{"formula": "Ti at the Σ5 (310)[001] symmetric tilt grain boundary in fcc Al", "case": "one solute atom per 1.01 nm²", "xc": "DFT (r2SCAN)", "remark": "this method missed its lab check; may depend on the cell's size", "segregation energy at the most stable site, relative to a substitutional site in bulk Al (negative = favorable segregation) [eV]": 0.02}
{"formula": "Cu at the coincidence interface of Al(111) with Al2-terminated α-Al2O3(0001)", "case": "one solute atom per 0.83 nm², matched at 3:1 surface cells, rotated by 30°, Al2O3 strained by 2.8% and 2.8%", "xc": "DFT (PBEsol)", "remark": "not checked against measurements; an idealized interface, with no sites tried inside the Al2O3; the interface's composition is only metastable", "segregation energy at the most stable site, relative to a substitutional site in bulk Al (negative = favorable segregation) [eV]": -0.10}